formula; theory; remark; thermodynamic threshold (T = 0 K) [eV]
the gas-phase ion-pair formation e⁻ + GeH3(SiH3) → GeH2(SiH3)⁺ + H⁻ + e⁻; CCSD(T)//ωB97X-D3(BJ); not checked against measurements; 10.28